First-principles data

At the r²SCAN-D4//PBE0-D3(BJ) level, the gas-phase reaction TaH3Cp2 → TaH2Cp2 + H (remark: not checked against measurements) shows a reaction enthalpy at 298 K of 263.8 kJ/mol.

According to r²SCAN+rVV10, wurtzite Al0.75Sc0.25N carrying Mg on the cation sublattice at 2.08% site occupancy and O on the anion sublattice at 2.08% site occupancy (zero stress, single Al35Sc12MgN47O SQS, monodomain state) has a clamped-ion piezoelectric constant e33 of -0.48 C/m², an internal-strain part of the piezoelectric constant e33 of 2.79 C/m² and a clamped-ion elastic constant C33 of 385 GPa.

At the PBEsol on r²SCAN geometries level, the three-layer (111) twin lamella in ZnSe (zinc selenide) (space group F-43m) (for the two interfaces together) (remark: not checked against measurements) shows a fault energy of 18.9 mJ/m².

At the HSE06 on r²SCAN geometries level, an O atom (bonded to 1 In, 1 Ga and 1 Zn; 3.91 Å from the defect) at interstitial H (charge -1; as a hydroxyl; nearest metals Zn at 2.2 Å, Ga at 2.4 Å, Ga at 2.6 Å, In at 2.7 Å and Ga at 3.1 Å) in am-InGaZnO4 (remark: such values missed their lab check; a learned potential made the glass; the structure isn't a minimum in HSE06; metals trap two of the electrons, and in HSE06 such forms are almost never as stable as charge +1; includes a lasting rearrangement of the glass) shows a quadrupole coupling C_Q of ¹⁷O of 4.42 MHz.

At the ωB97M-V//ωB97X-D3(BJ) level, gaseous As(iPr)Cl2 (name: dichloro(isopropyl)arsine) shows a vertical ionization energy of 9.49 eV.

At the HSE06 hybrid DFT level, a Si(001) substrate with a Si2N2O overlayer (interface ID: 2) (remark: one small model of the interface; this method missed its lab check) shows a valence band offset (VBM of Si less that of amorphous Si2N2O) of 1.78 eV and a conduction band offset (CBM of amorphous Si2N2O less that of Si) of 2.10 eV.

At the r²SCAN+rVV10 level, Cu/Re(2 ML)/Ru(0001) (single adatom, pseudomorphic film) (remark: the added element's arrangement is assumed) shows a distance to the nearest Re atom (at its lowest site) of 2.54 Å, a height above the clean surface's outermost atom (at its lowest site) of 2.01 Å, a Bader charge (at its lowest site) of 0.01 e, a magnitude of its Hirshfeld spin moment (at its lowest site) of 0.00 μB and an energy in the hcp hollow less that in the fcc hollow of -0.075 eV.

At the r²SCAN+rVV10 level, a free-standing (011) slab of antipolar orthorhombic (Pbca) HfO2 with 8 cation layers (indices for (a, b, c) = (10.0, 5.2, 5.0) Å, 3 H2O(ads) per 72 Å² on each side) (remark: not checked against measurements) shows a spacing between cation layers 1 and 2 (counted from the surface, mean of both faces) of 1.736 Å, a spacing between cation layers 2 and 3 (counted from the surface, mean of both faces) of 1.853 Å, a spacing between cation layers 3 and 4 (counted from the surface, mean of both faces) of 1.798 Å and a spacing between cation layers 4 and 5 (counted from the surface, mean of both faces) of 1.825 Å.

At the dielectric-dependent range-separated hybrid r²SCAN level, Nb on Hf's site beside a vacancy of S in free-standing monolayer 1T-HfS2 (remark: a further charge may be stable) shows a highest stable charge of 2 e and a lowest stable charge of -1 e.

According to RPBE ΔSCF on r²SCAN+rVV10 geometries, a surface Mo atom (bonded to 10 Mo, and to F of the adsorbate; 0.1 Å above the adsorbate-free surface's top heavy atom; one of 3 alike) beside intact adsorbed HfF4 on clean Mo(110) surface (coverage = 0.89/nm2) (remark: its lab check passed, but had no case like this) has a core-level Mo 3d5/2 binding energy (from the Fermi level, calibrated to one measured line) of 227.95 eV and a core-level Mo 3d5/2 binding-energy shift (relative to the substrate's own line) of 0.05 eV.

At the scalar-relativistic r²SCAN level, an isolated pair of neutral Fe and Rh atoms (lowest electronic state found, positive if the Rh end is positive) shows a dipole moment (1.2 Å apart) of -0.17 D, a dipole moment (1.3 Å apart) of -0.11 D, a dipole moment (1.4 Å apart) of 0.71 D, a dipole moment (1.5 Å apart) of 0.52 D, a dipole moment (1.6 Å apart) of 0.44 D and a dipole moment (1.8 Å apart) of 0.06 D.

At the r²SCAN+rVV10 level, a wurtzite-phase AlN (0001) layer between two grounded Ti-terminated TiN (111) contacts (10 cation planes thick, rock-salt TiN strained to fit the film, abrupt single-domain model, at the interface that the polarization points toward) (remark: not checked against measurements; the film reconstructed here) shows a distance from the film's outermost cations to the electrode's first plane of 2.26 Å, a buckling of the electrode's first plane of 0.00 Å, a Bader charge of the nearer half of the electrode of 4.58 e/nm², a mean Bader charge of the film's outermost N of -2.41 e and a greatest height of the film's N beyond its outermost cations of -0.63 Å.